Simulation summary

Hf$_{4}$NbCN$_{4}$ (space group No. 160), neutral Hf monovacancy (site 1 of 4), 30-site supercell; DFT-r2SCAN; average outward displacement of the defect's nearest neighbors 0.114 Å; largest displacement of a host atom 0.132 Å
VTa4NbC6 (space group P-3m1), neutral V vacancy, 48-atom cell; DFT-r2SCAN; average outward displacement of the defect's nearest neighbors 0.050 Å; largest displacement of a host atom 0.083 Å
GaAl3As4 (space group R3m), neutral Al vacancy (site 2 of 6), 48-atom cell; DFT-r2SCAN; average outward displacement of the defect's nearest neighbors -0.146 Å; largest displacement of a host atom 0.160 Å
kononovite (NaMgSO$_{4}$F), neutral Mg-on-S antisite defect, 32-site supercell; DFT-r2SCAN; average outward displacement of the defect's nearest neighbors 0.024 Å; largest displacement of a host atom 0.833 Å
TaAl (space group No. 194), neutral Ta-on-Al antisite defect, 36-site supercell; DFT-r2SCAN; average outward displacement of the defect's nearest neighbors 0.021 Å; largest displacement of a host atom 0.030 Å
FeSO4 (space group Pmn21), neutral O vacancy (site 1 of 3), 24-atom cell; DFT-HSE06 (remark: not the ground state); average outward displacement of the defect's nearest neighbors -0.140 Å; largest displacement of a host atom 0.245 Å
TaNi$_{6}$In (space group No. 123), neutral Ni monovacancy (next to 4 In and 8 Ni), 32-site supercell; DFT-r2SCAN; average outward displacement of the defect's nearest neighbors -0.004 Å; largest displacement of a host atom 0.105 Å
η2-AlCu (space group No. 12), neutral Cu monovacancy (site 1 of 3), 30-site supercell; DFT-r2SCAN; average outward displacement of the defect's nearest neighbors -0.055 Å; largest displacement of a host atom 0.141 Å
Ca$_{2}$IrB (space group No. 160), neutral Ca monovacancy (site 2 of 2), 28-site supercell; DFT-r2SCAN; average outward displacement of the defect's nearest neighbors 0.001 Å; largest displacement of a host atom 0.084 Å
LaNiRuGe$_{2}$ (space group No. 119), neutral Ru-on-Ge antisite defect, 25-site supercell; DFT-r2SCAN; average outward displacement of the defect's nearest neighbors -0.030 Å; largest displacement of a host atom 0.087 Å
Ge$_{2}$Bi$_{2}$Te$_{5}$ (space group No. 1), neutral Bi monovacancy (site 3 of 4), 36-site supercell; DFT-PBEsol; average outward displacement of the defect's nearest neighbors -0.209 Å; largest displacement of a host atom 1.017 Å
Sc$_{2}$In$_{2}$GaN$_{5}$ (space group No. 160), neutral Sc monovacancy (site 1 of 2), 30-site supercell; DFT-PBEsol; average outward displacement of the defect's nearest neighbors 0.138 Å; largest displacement of a host atom 0.142 Å